Computed values

When substitutional silicon on the aluminum site (next to 2 Al, 4 B and 8 Fe) in Fe₄Al₃B₂ (#123) (on 1 of 12 sublattice sites) is calculated with HSE06 (remark: doubtful: it includes the strain energy of another functional's geometry), the substitution energy is -0.01 eV.